{"compound": "amorphous SiO2 with 4.1 OH per nm²", "system": "band of the antisymmetric Si-C stretch of CH3 bonded to Si (mixed with the skeletal bend at Si bonded to two C and two O; rock of CH3 bonded to Si; one mode per cell) at the reacting site after the step O-H* + SiMe3(OEt) → O-SiMe2(OEt)* + CH4, 1.5 nm² cell", "method": "r²SCAN+rVV10", "remark": "one small patch, and a learned potential made the glass; the product may have lower forms", "average length of the stretching bonds [Å]": 1.845, "longitudinal Cartesian force constant between the bonded atoms [eV/Å²]": 16.3, "contribution of the assigned motion to the band [%]": 53}
{"compound": "aminated monoclinic HfO2(001), with 3.8 bridging NH2 and 3.8 bridging OH per nm²", "system": "band of the symmetric N-H stretch of NH2 bonded to two Hf (2 modes per cell) at the reacting site before the step N-H* + MoO2Cl2 → N-MoO2Cl* + HCl, 1.1 nm² cell", "method": "r²SCAN+rVV10", "remark": "such values missed their lab check in r2SCAN+rVV10", "intensity-weighted ⟨ν̃_harm⟩ [cm^-1]": 3474, "anharmonic frequency (Morse estimate) [cm^-1]": 3316, "vibrational wavenumber in the harmonic approximation with hydrogen exchanged for deuterium [cm^-1]": 2512}
{"compound": "2H-MoS2 (P63/mmc) with Sb on 6.25% of the S sites (2.3×10²¹ cm⁻³)", "system": "bulk layered crystal, periodic array of neutral dopants, at the undoped r2SCAN+rVV10 lattice, no spin-orbit coupling", "method": "HSE06 on r²SCAN+rVV10 geometries", "remark": "not checked against measurements; its carriers just fill a band of the ordered array, and might be free in a random alloy", "change in energy on doping of the lowest minority-spin level arising from the splitting of the conduction band edge [eV]": -0.021, "share of the minority-spin CBM spectral weight carried by the lowest split level [%]": 56, "shift of the second-lowest minority-spin CBM-derived level upon doping [eV]": 0.048, "spectral weight of the second-lowest-energy component of the split conduction band minimum in the minority-spin channel [%]": 20, "minority-spin ΔECB of the third-lowest split conduction band edge level on doping [eV]": 0.143, "minority-spin spectral weight of the third-lowest level of the split bottom of the conduction band [%]": 15}
{"compound": "amorphous Ga-Zn oxide (Ga:Zn = 1:1)", "system": "O atom (bonded to 1 Ga and 3 Zn; 2.93 Å from the defect) at an O vacancy holding one H (charge +1; as H on metal; the missing O was bonded to 1 Ga and 3 Zn; nearest metals Ga at 1.9 Å, Zn at 2.1 Å, Zn at 2.7 Å, Ga at 2.8 Å and Zn at 3.1 Å)", "method": "r2SCAN", "remark": "not checked against measurements; a learned potential made the glass; without the cell's charged background, about 0.2 eV higher per unit of positive charge; with the core hole its sign may differ", "initial-state O 1s core-level binding energy shift relative to the O average in the defect-free film [eV]": 0.79, "change in the atom's initial-state O 1s binding energy on introducing the defect [eV]": -0.13}